Calculated properties

With HSE06, we obtain for Pb₃BaO₄ (space group No. 190) a theoretical least direct gap of 2.92 eV, a theoretical band gap with spin-orbit coupling of 2.85 eV and a theoretical least direct gap with spin-orbit coupling of 2.85 eV.
With HSE06, we obtain for NpCrHgO₆ (space group No. 15) a theoretical least direct gap of 2.10 eV.
With HSE06, we obtain for Cr₂Ba₂CsF₁₁ (space group No. 139) a theoretical least direct gap of 5.93 eV.
With HSE06, we obtain for Ca(OH)Cl·4H₂O (space group No. 2) a theoretical least direct gap of 6.29 eV and a theoretical band gap with spin-orbit coupling of 6.29 eV.
Calculations on InSbS₃ (space group No. 12) with HSE06 yield a theoretical least direct gap of 1.92 eV, a theoretical band gap with spin-orbit coupling of 1.67 eV and a theoretical least direct gap with spin-orbit coupling of 1.88 eV.
With HSE06, we obtain for GaBiY₂S₆ (space group No. 11) a theoretical least direct gap of 2.85 eV, a theoretical band gap with spin-orbit coupling of 2.31 eV and a theoretical least direct gap with spin-orbit coupling of 2.33 eV.
With r2SCAN+U, we obtain for VMn₂O₅ (space group No. 15) a theoretical least direct gap of 0.98 eV.
With r2SCAN+rVV10, we obtain for Au₄RbCsP₂ (space group No. 119) a theoretical least direct gap of 1.11 eV and a theoretical band gap with spin-orbit coupling of 0.96 eV.
Calculations on Ga₃Na₄Ge₃O₁₂Br sodalite with HSE06 yield a theoretical least direct gap of 4.95 eV, a theoretical band gap with spin-orbit coupling of 4.81 eV and a theoretical least direct gap with spin-orbit coupling of 4.81 eV.
With HSE06, we obtain for SrWO₄ (strontium tungsten oxide) (space group No. 125) a theoretical least direct gap of 5.36 eV, a theoretical band gap with spin-orbit coupling of 5.34 eV and a theoretical least direct gap with spin-orbit coupling of 5.34 eV.
Calculations on SnHgMgS₄ (space group No. 74) with HSE06 yield a theoretical least direct gap of 1.40 eV, a theoretical band gap with spin-orbit coupling of 1.39 eV and a theoretical least direct gap with spin-orbit coupling of 1.39 eV.
With r2SCAN, we obtain for Rb3LiPu2O9 (space group P-3m1) a theoretical least direct gap of 1.58 eV and a theoretical band gap with spin-orbit coupling of 1.15 eV.